Q: What does r²SCAN+rVV10 give for In₄Se₅S in Imm2, orthorhombic?
A: The volume is 26.6 Å^3/atom.

Task: estimate the r²SCAN+rVV10 result for Os₃AsP₅ in Pmn2₁, orthorhombic.
Answer: elastic shear modulus 166 GPa and tensile modulus 397 GPa

Q: What does HSE06 give for mercury(II) molybdate in C2/c, monoclinic?
A: The computed direct band gap is 3.84 eV and the computed band-gap energy (incl. SOC) is 3.53 eV.

Q: What does r²SCAN+rVV10 give for ScSe₂ in P-3m1, trigonal?
A: The crystal density is 4.58 g/cc, the E_hull (compound itself excluded from the hull) is 273 meV atom⁻¹, the cohesive energy is 4.58 eV per atom and the electronic DOS g(EF) is 0.73 per eV per atom.